1. La4IrAsS2 [P2/m]: r²SCAN+rVV10 electric field gradient (EFG) V$_{zz}$ at iridium nuclei 33.1 ×10²¹ V/m², EFG asymmetry parameter η at the Ir site 0.24, Ir quadrupolar coupling constant C$_{Q}$ (absolute value) 653 MHz, Ir NQR frequency ν$_{NQR}$ (highest line) 330 MHz
2. SnZnSr$_{4}$ [P$\bar{1}$]: DFT (r2SCAN) electric field gradient (EFG) V$_{zz}$ at zinc nuclei 2.15 ×10²¹ V/m², EFG asymmetry parameter η at the Zn site 0.92, Zn quadrupolar coupling constant C$_{Q}$ (absolute value) 6.35 MHz, Zn NQR frequency ν$_{NQR}$ (highest line) 1.70 MHz, electric field gradient (EFG) V$_{zz}$ at tin nuclei 9.66 ×10²¹ V/m², EFG asymmetry parameter η at the Sn site 0.59